DFT results

strontianite (SrCO3) [Pnma], electrons by r2SCAN+SOC -> thermoelectric power (TEP) at 900 K with doping of 1e+18 per cubic centimetre -639 μV/K, thermoelectric power (TEP) at 900 K with doping of 1e+19 per cubic centimetre -441 μV/K, thermoelectric power (TEP) at 900 K with doping of 1e+20 per cubic centimetre -248 μV/K, thermoelectric power (TEP) at 900 K with doping of 1e+21 per cubic centimetre -88 μV/K
Y3AuO6 [P-1], n-type conduction by r2SCAN+SOC -> thermoelectric power (TEP) at 900 K with doping of 1e+18 per cubic centimetre -749 μV/K, thermoelectric power (TEP) at 900 K with doping of 1e+19 per cubic centimetre -551 μV/K, thermoelectric power (TEP) at 900 K with doping of 1e+20 per cubic centimetre -353 μV/K, thermoelectric power (TEP) at 900 K with doping of 1e+21 per cubic centimetre -157 μV/K